HISS+SOC gives the (100) surface of Na2TlPS4 [I-42m] (7.0 Å film) a calculated electronic band gap of 3.33 eV.